Simulation summary

r²SCAN+rVV10 run on Cs3Bi (Fm-3m, no. 225) finished: nearest neighbours (Cs–Bi) = 3.99 Å, nearest neighbours (Cs–Cs) = 3.99 Å
DFT (r2SCAN) run on GdYbV2O8 (I-4m2, no. 119) finished: nearest neighbours (V–O) = 1.70 Å, nearest neighbours (Yb–O) = 2.29 Å, nearest neighbours (Gd–O) = 2.32 Å
r²SCAN+rVV10 run on Cs3SnGe2Br9 (P-3m1, no. 164) finished: nearest neighbours (Ge–Br) = 2.74 Å, nearest neighbours (Sn–Br) = 2.88 Å, nearest neighbours (Cs–Br) = 3.92 Å
r²SCAN+rVV10 run on C2H4N12 (P21/c) finished: nearest neighbours (H–N) = 1.02 Å, nearest neighbours (N–N) = 1.26 Å, nearest neighbours (C–N) = 1.33 Å
r²SCAN+rVV10 run on CsSrPuBr6 (P-31c, no. 163) finished: nearest neighbours (Pu–Br) = 2.88 Å, nearest neighbours (Sr–Br) = 3.03 Å, nearest neighbours (Cs–Br) = 3.56 Å
DFT (r2SCAN) run on Mn24Co5 (P1, no. 1) finished: nearest neighbours (Mn–Mn) = 2.23 Å, nearest neighbours (Mn–Co) = 2.56 Å
DFT (r2SCAN) run on Sc3Ir (Pnma, no. 62) finished: nearest neighbours (Sc–Ir) = 2.58 Å
DFT (r2SCAN) run on Cs2KAsO4 (P2_1/m, no. 11) finished: nearest neighbours (As–O) = 1.69 Å, nearest neighbours (K–O) = 2.57 Å, nearest neighbours (Cs–O) = 2.94 Å
DFT (r2SCAN) run on Fr2BaNb2O7 (C2/m, no. 12) finished: nearest neighbours (Nb–O) = 1.84 Å, nearest neighbours (Ba–O) = 2.84 Å, nearest neighbours (Fr–O) = 2.94 Å
r²SCAN+U run on RbSrUCl6 (P-31c) finished: nearest neighbours (U–Cl) = 2.78 Å, nearest neighbours (Sr–Cl) = 2.90 Å, nearest neighbours (Rb–Cl) = 3.33 Å
DFT (r2SCAN) run on YSc3Zn2 (Pmc2_1, no. 26) finished: nearest neighbours (Sc–Zn) = 2.70 Å, nearest neighbours (Y–Zn) = 2.95 Å
r²SCAN+rVV10 run on K2TlI3 (Immm, no. 71) finished: nearest neighbours (K–I) = 3.49 Å, nearest neighbours (Tl–I) = 3.49 Å
r²SCAN+rVV10 run on InGaBi (I4mm, no. 107) finished: nearest neighbours (In–Ga) = 3.07 Å, nearest neighbours (Ga–Bi) = 3.20 Å
r²SCAN+U run on LiBaPuBr6 (P-31c, no. 163) finished: nearest neighbours (Li–Br) = 2.78 Å, nearest neighbours (Pu–Br) = 2.89 Å, nearest neighbours (Ba–Br) = 3.24 Å
r²SCAN+rVV10 run on Ag2PdBr2Cl2 (Cmce, no. 64) finished: nearest neighbours (Pd–Cl) = 2.32 Å, nearest neighbours (Pd–Br) = 2.45 Å, nearest neighbours (Ag–Cl) = 2.64 Å
DFT (r2SCAN) run on HfAsS (Immm, no. 71) finished: nearest neighbours (As–As) = 2.40 Å, nearest neighbours (Hf–S) = 2.58 Å
DFT (r2SCAN) run on HgCrSeO6 (C2, no. 5) finished: nearest neighbours (Se–O) = 1.79 Å, nearest neighbours (Cr–O) = 1.82 Å, nearest neighbours (Hg–O) = 2.29 Å
r²SCAN+rVV10 run on Fr2ReI6 (Fm-3m, no. 225) finished: nearest neighbours (Re–I) = 2.74 Å, nearest neighbours (Fr–I) = 4.06 Å
DFT (r2SCAN) run on Sc3Ni6Al2 (Im-3m) finished: nearest neighbours (Ni–Al) = 2.40 Å, nearest neighbours (Sc–Ni) = 2.64 Å
DFT (r2SCAN) run on Ta3NbW2 (P4/mmm) finished: nearest neighbours (Ta–W) = 2.78 Å, nearest neighbours (Ta–Nb) = 2.87 Å
DFT (r2SCAN) run on Co8Cu (I4/mmm, no. 139) finished: nearest neighbours (Co–Co) = 2.45 Å, nearest neighbours (Co–Cu) = 2.49 Å
DFT (r2SCAN) run on TlSe-type KInS2 (I4/mcm, no. 140) finished: nearest neighbours (In–S) = 2.50 Å, nearest neighbours (K–S) = 3.36 Å
r²SCAN+rVV10 run on K2PaNpS4 (P2/m) finished: nearest neighbours (Pa–S) = 2.78 Å, nearest neighbours (Np–S) = 2.83 Å, nearest neighbours (K–S) = 3.14 Å
DFT (r2SCAN) run on Ca2IrPd3Ge4 (P-4m2, no. 115) finished: nearest neighbours (Pd–Ge) = 2.48 Å, nearest neighbours (Ir–Ge) = 2.49 Å, nearest neighbours (Ca–Pd) = 3.16 Å
DFT (r2SCAN) run on Ca2YSbO6 (Pc, no. 7) finished: nearest neighbours (Sb–O) = 1.97 Å, nearest neighbours (Ca–O) = 2.24 Å, nearest neighbours (Y–O) = 2.24 Å
r²SCAN+rVV10 run on Rb3ThCl7 (Cm) finished: nearest neighbours (Th–Cl) = 2.72 Å, nearest neighbours (Rb–Cl) = 3.14 Å
DFT (r2SCAN) run on SrHgPb (P6_3mc, no. 186) finished: nearest neighbours (Hg–Pb) = 3.01 Å, nearest neighbours (Sr–Hg) = 3.33 Å
r²SCAN+U run on Tl3UI7 (P1, no. 1) finished: nearest neighbours (U–I) = 3.03 Å, nearest neighbours (Tl–I) = 3.33 Å
DFT (r2SCAN) run on Li5ScPd6 (Cmmm, no. 65) finished: nearest neighbours (Li–Pd) = 2.57 Å, nearest neighbours (Sc–Pd) = 2.65 Å
DFT (r2SCAN) run on WNi2Rh (I-4m2, no. 119) finished: nearest neighbours (Ni–Rh) = 2.59 Å, nearest neighbours (W–Ni) = 2.59 Å
DFT (r2SCAN) run on Zn2Ga2Sn (I4/mmm) finished: nearest neighbours (Zn–Zn) = 2.44 Å, nearest neighbours (Zn–Ga) = 2.63 Å, nearest neighbours (Zn–Sn) = 3.09 Å
DFT (r2SCAN) run on YSc4Mg (P4/mmm) finished: nearest neighbours (Sc–Mg) = 3.15 Å, nearest neighbours (Sc–Sc) = 3.18 Å, nearest neighbours (Y–Sc) = 3.42 Å